wolframite-type magnesium molybdate (P2/c, No. 13), P-on-O substitution (next to 1 Mg and 2 Mo), P doping level: 6.25% | DFT-r2SCAN | M_tot per cell: 1 μB | maximum site-projected spin moment: 0.759 μB
IrPTe (P21/c, No. 14) | DFT-PBEsol | transverse wave speed cT in a polycrystalline solid: 3.013 km/s | elastic Debye temperature θD: 373.7 K
TiMoAl4(001) (Imma, No. 74), 12.1 Å thick | DFT-r2SCAN | E_vac − EF: 4.28 eV
AgSO4 (silver(II) sulfate) (I-4, No. 82), (100) facet, 5.9 Å thick | DFT-PBEsol | γ_surf: 0.12 J m-2
NbWTe4 (P-3m1) | rev-vdW-DF2 (remark: doubtful: a reported test of magnetic order or of stability may not show what is said of it) | average DOS within approximately ±0.4 eV of the Fermi level: 0.489 states/eV per atom
Cd2HgZn3S6 (Pm, No. 6), neutral Hg antisite on the Cd site (site 2 of 2), supercell size: 24 atoms, reference: pure elements | BEEF-vdW (remark: doubtful: it includes the strain energy of another functional's geometry) | formation enthalpy: 1.32 eV
CoB (cobalt monoboride) (I41/amd, No. 141), Fe-on-Co substitution, substituted fraction x = 1/16 | PET-OMat-S (machine-learned potential) | energy of substitution: 0.07 eV
ramsdellite TiO2 (Pnma), Mn substituting for Ti, 1 in 16 | DFT-r2SCAN | energy of substitution: 4.01 eV